Calculated properties

Ge6As4SbP in No. 8 by rev-vdW-DF2 → formation energy referenced to the C2/m phases of Ge3As2P and Ge3As2Sb 6.305 meV atom⁻¹